Calculated properties

alpha-quartz SiO2, complex of C replacing O and N replacing O, charge 0, spin 1/2, about C1 symmetry, nucleus: O with 2 Si at 1.61 to 1.62 Å, 2.75 Å from the atom with the most spin by HSE -> smallest-magnitude principal value of the ¹⁷O hyperfine tensor -1.74 MHz, principal component of A(¹⁷O) with the second-largest magnitude -1.83 MHz, ¹⁷O principal hyperfine coupling constant (largest in magnitude) -12.0 MHz, core spin-polarisation contribution to A_iso(¹⁷O) 2.52 MHz
2H-phase MoSe2 (P63/mmc) with 2.08% As-for-Se substitution (dopant concentration 6.7×10²⁰ cm⁻³), layered bulk, neutral dopants in a periodic supercell, undoped r2SCAN+rVV10 lattice parameters, without SOC by r²SCAN on r²SCAN+rVV10 geometries (remark: not checked against measurements) -> VBM energy of the doped crystal relative to the pristine VBM, after alignment at the host cores 0.081 eV, unfolded spectral weight of the valence band maximum 94 %, As contribution to the valence band maximum 3.2 %, CBM energy of the doped crystal relative to the pristine CBM, after alignment at the host cores 0.027 eV, band-unfolding weight of the CBM state 98 %, atom-projected weight of As at the conduction band edge EC 0.1 %
amorphous In-Ga-Zn oxide (In:Ga:Zn = 5:1:3), O atom (bonded to 2 In and 1 Ga at 2.00 to 2.09 Å), defect-free, quenched sample 4 by LAK on r²SCAN geometries (remark: such values missed their lab check; a learned potential made the glass) -> C_Q(¹⁷O) 2.97 MHz
Ni (Fm-3m, #225), shear plane (110), shear direction [1-10], remaining stresses zero by GGA-PBEsol (remark: this method missed its lab check) -> ideal shear strength (first maximum of the true stress) 7.57 GPa, theoretical shear strength normalised by the shear modulus 0.111